We ran HSE06 on a (101̄0)-oriented film of Hf₂Mn₃Fe (≈12-Å-thick layer, indices in the ordered crystal's lattice basis) and found that its density of electronic states g(E) within roughly 0.2 eV on either side of the Fermi level is 0.323 states/eV per atom, its spin polarization P close to the Fermi level is 11.84 % and its largest local magnetic moment (spin contribution) is 3.859 Bohr magnetons.
When Rb₂TcCl₂I₄ in C2/m, no. 12 is calculated with MACE-MPA-0 (machine-learned potential), the formation energy from the elements is -1.10 eV per atom.
When an AgIn₂SbTe₂(110) slab in Cmc2₁, no. 36 (film 13.7 angstroms in thickness) is calculated with HSE06, the average nearest-neighbor distance ⟨d_NN⟩ is 2.766 angstrom, the geometric slab thickness excluding atomic radii is 12.03 angstrom and the shortest interatomic distance d_min is 2.714 angstrom.
We ran mBEEF on ZrNbV2Ge2 in P4mm and found that its density of electronic states g(E) within roughly 0.4 eV on either side of the Fermi level is 0.473 states/eV per atom.
When a BaNb₂O₆(110) slab in C2/m, no. 12 (film 10.8 angstroms in thickness) is calculated with HSE06, the surface energy γ is 0.54 J/m2.
When Zr₃NbCo₈ in R3m, no. 160 is calculated with AM05, the density of electronic states g(E) within roughly 0.4 eV on either side of the Fermi level is 1.334 states/eV per atom.
When the (001) surface of Pb2STe in C2/m (7.2 Å film) is calculated with HSE06, the surface energy γ is 0.33 J/m2.
We ran HSE06 on a WRh₂Co(100) slab in Ama2, no. 40 (film 8.5 angstroms in thickness) and found that its net magnetic moment μ is 0.35 μ_B/atom.
When ScSi2NbO8 in I-4 is calculated with HSE06, the computed max. energy gap near E_F is 4.388 eV and the computed ε(lowest unoccupied) − ε(highest occupied) is 4.388 eV.
When In₃S₄ in P1̄, no. 2 is calculated with r2SCAN, the density of electronic states g(E) within roughly 0.4 eV on either side of the Fermi level is 0.185 states/eV per atom.
When TiPt4S3Se7 in Cm is calculated with r2SCAN (remark: doubtful: it includes the strain energy of another functional's geometry), the formation energy from the elements is -0.61 eV per atom.
We ran r2SCAN on a neutral bismuth-site vacancy in SrBi₂O₆ in P3̄1m, no. 162 (27-atom simulation cell) and found that its computed max. energy gap near E_F is 0.892 eV and its computed ε(lowest unoccupied) − ε(highest occupied) is 0.892 eV. In experiments on undoped SrBi2O6 (P-31m), the optical gap is 2.0 eV (diffuse reflectance).
We ran r²SCANh on a selenium atom occupying a sulfur lattice site (site 2 of 3) in wurtzite-stannite Ag₂HgSnS₄ (substitution level 1/16) and found that its computed max. energy gap near E_F is 0.965 eV and its computed ε(lowest unoccupied) − ε(highest occupied) is 0.965 eV. Experimentally, undoped Ag2HgSnS4 (wurtzite-stannite, Pmn21) has a band gap of 1.32 eV.
When a sheet of Hf2S3Se in Pm (2 layers) is calculated with HSE06+D3, the computed E_g is 1.62 eV.
We ran PBEsol on the (010) surface plane of lithium azide (LiN₃) in C2/m, no. 12 (film 9.9 angstroms in thickness) and found that its electron affinity χ is 2.09 eV.
When Fr2ScAgCl6 in Fm-3m is calculated with HSE06, the compression modulus is 25 GPa.
When an In₄GaP₄As(100) slab in Imm2, no. 44 (film 8.2 angstroms in thickness) is calculated with HSEsol, the ionization potential is 5.51 eV.
We ran r2SCAN on Cu6AsPS4Se4 in Amm2 and found that its cell volume per atom is 19.2 Å^3/atom.
When the (11-20) surface of Nb4InC2P in P-6m2 (8.0 Å film) is calculated with TM, the density of electronic states g(E) within roughly 0.2 eV on either side of the Fermi level is 0.667 states/eV per atom.
We ran MS-B86bl on Ge₂Si₃C₅ in Imm2, no. 44 and found that its computed E_g is 0.00 eV.
We ran PET-MAD-S 1.6 (machine-learned potential) on a neutral H interstitial in MgRhCu2 in P4/mmm (32-atom cell, from the pure elements) and found that its E_f is -0.28 eV.
When Nb substituting for Ca in CaGe2O5 in P-1 (16.7% Nb) is calculated with r2SCAN (remark: doubtful: the result may have an error that comes from the set-up or the analysis), the average of the 8 shortest interatomic distances from the doping site is 2.399 angstrom.
When InCu₃Au₄Sn₄ in C2/m, no. 12 is calculated with r2SCAN, the unit-cell parameter a is 13.68 angstrom, the cell parameter along the b axis is 4.243 angstrom, the lattice parameter c is 8.458 angstrom, the crystal density is 11.15 g/cc, the average nearest-neighbor distance ⟨d_NN⟩ is 2.705 angstrom and the conventional unit-cell parameter β is 107.9 deg.
When a neutral germanium-on-silver antisite defect in Pd₆Ag₂Ge in P6̄2m, no. 189 (supercell size: 27 atoms, reference: pure elements) is calculated with r²SCAN+D3(BJ)-ATM, the E_f is -1.26 eV.